We ran PBE on the Y-Cu-In compound YCu4In (F-43m) and found that its formation energy is -0.28 eV per atom.

When Mg2VO3 (P-3m1) is calculated with HSE06, the formation energy is -2.70 eV per atom.

When Ba2SrWO6 (R-3) is calculated with HSEsol, the volume is 15.3 Å³ per atom.

We ran r2SCAN on the gadolinium ruthenium boride GdRu3B2 (P6/mmm) and found that its calculated band gap is 0.00 eV.

We ran PBE on the Mn-Pd-Pt compound Mn2PdPt (P4/mmm) and found that its density is 11.69 g/cm³, its energy above competing phases is -8 meV/atom, its cohesive energy is 4.65 eV/atom and its states at Fermi level is 0.14 per eV per atom.

We ran r²SCAN+rVV10 on the iron tantalum oxide FeTaO4 (P-421m) and found that its density is 7.58 g/cm³, its energy above competing phases is 8 meV/atom and its cohesive energy is 6.65 eV/atom.

We ran r2SCAN on LiMgVO4 (I-4) and found that its net magnetic moment is 0.00 μB per atom.

We ran HSE06 on chalcopyrite CuGaS2 (I-42d) and found that its calculated band gap is 2.15 eV. Measurements on it find a band gap of 2.43 eV (chalcopyrite, direct).